According to r2SCAN, Ra2PtThO6 (Fm-3m) has an average Bader charge of Ra of 1.61 e, an average Bader charge of Pt of 1.60 e, an average Bader charge of Th of 2.63 e and an average Bader charge of O of -1.24 e.